A C atom (in C3H9Si; bonded to 3 H and Si; one of 3 alike) of the adsorbed product of the step Si-H* + SiMe3(NMe2) → Si-SiMe3* + HNMe2 on H/Si0.5Ge0.5(100)-(2×1) with two H per dimer, one on each atom (adsorbate coverage of 0.82 per nm²) was studied in HSE06 ΔSCF on r2SCAN+rVV10 geometries (remark: its lab check passed, but had no case like this; one random arrangement of the alloy; the product may have lower forms), where its C 1s binding energy (referenced to the vacuum level of the adsorbate-free surface, calibrated to one measured line) equals 288.75 eV.

Within hybrid DFT (HSE06), an O vacancy (charge +1; the missing O was bonded to 1 In and 3 Zn; nearest metals In at 1.9 Å, Zn at 2.3 Å, Zn at 2.3 Å, Zn at 2.5 Å and Ga at 3.8 Å) in InGaZnO4 in a low-density amorphous state at 5.24 g/cm³ (remark: not checked against measurements; a learned potential made the glass) is found to have an energy relative to the average of the states with one more and one fewer electron (positive means this form is never stable) of 0.76 eV.

Within optB88-vdW//r2SCAN+rVV10, the reaction N-H* + HfCpCl3 → N-Hf(C5H5)Cl2* + HCl (HfCpCl3 = trichloro(cyclopentadienyl)hafnium) on a-Si3N4 with 4.3 NH2/nm² and 4.3 NH/nm² (slab cell with a surface area of 1.16 nm²) (remark: r2SCAN+rVV10 missed its lab check on barriers; its edge-sharing tetrahedra may be unusually reactive; one patch of a glass that a learned potential made; the slab has a lower form) is found to have an activation barrier relative to the adsorbed state of 0.83 eV, a TS energy relative to separated reactants of -0.66 eV and a largest Ea from a path minimum of 0.96 eV.

Within HISS, interstitial F in wurtzite GaN [P63mc] (net spin 1 μB at charge 0 and 0 μB at charge -1) (remark: one charge is never the lowest (negative U)) is found to have a ΔQ (0/-1) of 5.82 amu^½ Å and a maximum displacement of any atom between the q = 0 and q = -1 geometries of 0.57 angstrom.

Within DFT (r2SCAN), an Mo atom inserted into amorphous HfAl2O5 (charge state +4, ground-state site in each structural model, averaged over models) (remark: a learned potential made the glass) is found to have a Bader partial charge of molybdenum of 2.27 e and a total magnetic moment of 2 μ_B.

The reaction SnCl* + 3 F* → Sn vacancy + SnF3Cl(g) at a top Sn atom (originally bonded to 6 F) on SnF4 (001) surface (A = 1.65 nm² per surface cell) was studied in RPBE//r2SCAN+rVV10 (remark: not checked against measurements), where its energy to desorb the etch product equals 1.27 eV.

Within B2GP-PLYP-D3(BJ)//ωB97X-D3(BJ), the gas-phase dissociative electron attachment e⁻ + GeF2(NH2)2 → GeF(NH2)2 + F⁻ (remark: not checked against measurements) is found to have a thermodynamic energy threshold E_thr at 0 K of 2.22 eV.

one Ag atom in Al(111) (substitutional site, top surface layer) was studied in rev-vdW-DF2 (remark: this method missed its lab check on pure metals), where its E_sub (Ag replacing Al, solid Ag and Al as references) equals -0.10 eV and its seg. energy (ref. like site at depth 4.7 Å, negative favors this site) equals -0.20 eV.

Within r2SCAN+rVV10, a vacuum-separated ZrO2 (101) slab containing 4 cation planes and constructed from the non-centrosymmetric orthorhombic structure (space group Pca2_1) (P along c, adsorption of 1 OH⁻ on the P+ surface and 1 H⁺ on the P− surface per 37 Å²) (remark: not checked against measurements) is found to have a surface formation energy (mean of both faces, relative to the crystal and free H2O at 0 K) of 1.37 J m-2, an E_form from bulk monoclinic P21/c and free molecular H2O at 0 K of 828.9 meV per cation, a bulk energy of the parent phase with respect to monoclinic P21/c bulk of 34.8 meV per cation and a H2O adsorption energy per pair of charges placed on the faces, relative to the clean slab (negative if exothermic) of -2.761 eV.

Randomly placed Si atoms on Ru sites in Ru [P63/mmc] (3.1 per 100 lattice sites) was studied in DFT (PBEsol), where its minimum interatomic distance r_min for Si-Si pairs equals 2.75 angstrom, its minimum Si–Ru nearest-neighbor distance equals 2.56 angstrom and its minimum interatomic distance r_min for Ru-Ru pairs equals 2.59 angstrom.

An Al atom (bonded to 6 O at 1.82 to 2.16 Å; 4.1 Å into the amorphous Al2O3 from the interface) in a stack of amorphous Al2O3 on an amorphous In3GaZn2O8 substrate was studied in hybrid DFT (HSE06) (remark: one small model of the interface), where its ground-state intrinsic atomic orbital (IAO) charge on the aluminum atom equals 1.30 e.

The reaction C6H5S* + H* → PhSH at a full inhibitor layer of benzenethiol (bound by PhSH + OH* → C6H5S* + H2O; 2.7 per nm²) on amorphous Al2O3 with 7.2 OH/nm² (slab cell with a surface area of 1.11 nm²) was studied in transition-state theory on rev-vdW-DF2//r2SCAN+rVV10 (remark: r2SCAN+rVV10 missed its lab check on layers' densities and losses; one patch of a glass that a learned potential made; other bonds change too; the loss may only thin the layer; the reference surface relaxed to a lower form; the slab has a lower form), where its log10 of the site-normalized net reaction rate in s⁻¹ at 150 °C, with competing channels neglected equals 10.1, its log10 of the site-normalized net reaction rate in s⁻¹ at 250 °C, with competing channels neglected equals 11.4, its log10 of the site-normalized net reaction rate in s⁻¹ at 350 °C, with competing channels neglected equals 11.9 and its log10 of the site-normalized net reaction rate in s⁻¹ at 450 °C, with competing channels neglected equals 12.1.

Within PBE0-D3(BJ)//ωB97X-D3(BJ), the reactant complex of the gas-phase insertion Al(CH3CH(CH3)O)(CH3)2 + SiH2 → Al(CH3CH(CH3)O)(SiH2CH3)(CH3) (multiplicity: singlet) (remark: not checked against measurements) is found to have a ΔH(298 K) relative to separated reactants of -80.8 kJ mol⁻¹.

Within DFT (r2SCAN), an O atom (bonded to 1 In, 2 Ga and 1 Zn; 2.75 Å from the defect) at an O vacancy holding two H (charge +2; as one H on metal and a hydroxyl; the missing O was bonded to 1 In, 1 Ga and 2 Zn; nearest metals Ga at 1.7 Å, Zn at 2.1 Å, Zn at 2.3 Å, In at 2.8 Å and Ga at 3.5 Å) in amorphous indium gallium zinc oxide with an atomic ratio of In:Ga:Zn = 1:3:2 (remark: such values missed their lab check; a learned potential made the glass) is found to have an oxygen-17 quadrupolar coupling C_Q of 2.95 MHz and a quadrupolar asymmetry parameter ηQ of 0.42.

Within DFT (r2SCAN), a Zn atom (bonded to 4 O; 3.16 Å from the defect) at an O vacancy holding one H (charge -1; as H on metal; the missing O was bonded to 2 In and 2 Zn; nearest metals Zn at 2.0 Å, Zn at 2.1 Å, In at 2.1 Å, In at 2.3 Å and In at 3.7 Å) in amorphous In-Ga-Zn oxide (In:Ga:Zn = 5:1:6) (remark: such values missed their lab check; a learned potential made the glass; metals trap two of the electrons, and in HSE06 such forms are almost never as stable as charge +1; includes a lasting rearrangement of the glass) is found to have a ⁶⁷Zn quadrupole coupling constant (C_Q) of 13.3 MHz and a quadrupolar asymmetry parameter ηQ of 0.52.

Within r2SCAN-D4//rev-vdW-DF2, solid Co(C15H27Si)(C6H10) (C15H27Si has SMILES Cc1c(C)c([Si](C)(C)C(C)(C)C)[c-](C)c1C, C6H10 has SMILES C=C(C)C(=C)C) (molecular solid in P-1, primitive cell of 2 formula units, assumed to pack like the corresponding rhodium compound) (remark: the same calculation in rev-vdW-DF2 missed its lab check on differences between like compounds) is found to have a static sublimation energy without vibrational contributions of 111.2 kJ mol⁻¹, an enthalpy of sublimation at 298 K, estimated as the static sublimation energy minus 2RT of 106.2 kJ mol⁻¹ and a dispersion component (D4) of the static energy of sublimation of 78.4 kJ mol⁻¹.

N_i in wurtzite AlN [P63mc] (charge -2, spin 1/2, about Cs symmetry, nucleus: Al with 4 N at 1.77 to 1.90 Å, 3.1 Å from the atom with the most spin) was studied in PBEsol on HSE06 geometries (remark: this charge is never the stable one; the isotropic part lacks core polarization), where its isotropic component of the aluminum-27 hyperfine interaction equals -8.58 MHz and its ²⁷Al anisotropic hyperfine constant b (A∥ = a + 2b) equals 1.29 MHz.

Within r2SCAN-D4/SMD//B3LYP-D4, the reaction NH2OH + Mo(O)2(OH)(OMo(O)2(OH)) → Mo(O)2(OH)(ONH2) + Mo(O)2(OH)2 in aqueous solution (1 molar in pure water, molecules treated as undissociated, explicit solvent omitted) (remark: checked against only a few measurements) is found to have a free energy of reaction ΔGr (T = 25 °C) of -28.9 kJ mol⁻¹.

the gas-phase dissociation SiH2(NHtBu)2 → SiH(NHtBu)2 + H was studied in r2SCAN-D4//ωB97X-D3(BJ) (remark: not checked against measurements), where its BDE at 0 K equals 3.75 eV.

SrCu2As2 [I4/mmm] (geometry optimized at the r²SCAN level) was studied in LAK + Boltzmann transport with a constant mean free path (remark: the same calculation in r2SCAN missed its lab check), where its Hall carrier density at 295 K from the absolute value of the average Hall coefficient equals 1.51 ×10²² cm⁻³ and its Hall mobility at 295 K divided by the mean free path in nm equals 2.03 cm2/V·s.

The reaction MoF6 → MoF5* + F* at a full inhibitor layer of trimethoxy(propyl)silane (bound by Si(nPr)(OMe)3 + H* → SiC5H13O2* + CH4O; 2.8 per nm²), less one molecule per cell, on amorphous SiO2 with 4.1 OH per nm² (1.45 nm² cell, gas at 10 Pa) was studied in transition-state theory on rev-vdW-DF2//r2SCAN+rVV10 (remark: not checked against measurements; an unconfirmed saddle; one patch of a glass that a learned potential made; the slab has a lower form; with estimated vibrations), where its activation energy of the reaction from the adsorbed state, from the local Arrhenius slope at 400 °C equals 0.78 eV, its lg(k/s⁻¹) for the reaction starting from the adsorbed state, 400 °C equals 5.2 and its log10(r_fwd / s⁻¹) per site at 400 °C, reverse reaction neglected equals -3.7.

Within r2SCAN+rVV10 on rescaled rev-vdW-DF2 geometries, inward diffusion of O at the Rh(100) surface (the most weakly bound atom of an adsorbed layer of 10.4 O atoms/nm² (6 per cell), with the others left on the surface, from its most stable site on the surface to that up to 2.15 Å deep) (remark: not checked against measurements; the layer reconstructs the surface, and other reconstructions may be lower) is found to have an overall energy barrier without zero-point correction of 1.11 eV.

the antipolar Pbca phase of ZrO2 with 3.12% Te substitution on the cation sublattice (unstressed, disorder represented by a single Zr31TeO64 quasirandom cell) was studied in r2SCAN+rVV10, where its average Bader charge per Te atom equals 2.48 e, its average Bader charge per Zr atom equals 2.69 e and its average Bader charge per O atom equals -1.34 e.

Within DD-PBE0, molecular O2 at an interstitial site in a-In-Zn-O (In:Zn atomic ratio 1:3) (at a void-edge site hosting molecular O2 (S = 1) at q = 0, one O coordinated to Zn at 2.27 Å and the other to no metal) (remark: a learned potential made the glass; not checked against measurements, and a related check on crystals missed; one site in one model; includes a lasting rearrangement of the glass) is found to have a defect correlation energy U_eff of 0.75 eV.